r2SCAN predicts that cubic Fe9S8 (Fm-3m) has a largest atomic magnetic moment of 3.41 μB, a saturation magnetization of 0.00 T and an abs(P(EF)) of 0.0 %. r2SCAN predicts that orthorhombic YMoIBr5 (F222) (remark: the magnetic order is undecided) has a largest atomic magnetic moment of 2.22 μB, a saturation magnetization of 0.10 T and a ferromagnetic stabilization energy relative to the lowest competing magnetic order of 0.0 meV per magnetic atom.